orthorhombic Ag$_{2}$CdTiSe$_{2}$Te$_{2}$ (#42) by DFT-PBEsol -> E$_{f}$ -0.36 eV atom⁻¹
tetragonal WNi$_{3}$ (#139) by DFT-HSE06 -> E$_{f}$ 0.08 eV atom⁻¹
tetragonal CaTiIr (#129) by DFT (LDA) -> E$_{f}$ -0.54 eV atom⁻¹
tetragonal Y$_{3}$Pd$_{2}$Zn (#123) by DFT-PBEsol -> E$_{f}$ -0.70 eV atom⁻¹
rhombohedral Al$_{2}$Cu$_{3}$Ge (#166) by PET-OMat-S (machine-learned potential) -> E$_{f}$ 0.01 eV atom⁻¹
trigonal Pb$_{3}$Hg$_{5}$S$_{6}$Se$_{2}$ (#156) by r²SCAN+rVV10+SOC -> E$_{f}$ -0.29 eV atom⁻¹
monoclinic Ga$_{2}$AlSbTe$_{3}$ (#8) by optB86b-vdW (remark: doubtful: it includes the strain energy of another functional's geometry) -> E$_{f}$ -0.26 eV atom⁻¹
SrCaAu2P2 (Imm2) by DFT-HSE06 -> E$_{f}$ -0.95 eV atom⁻¹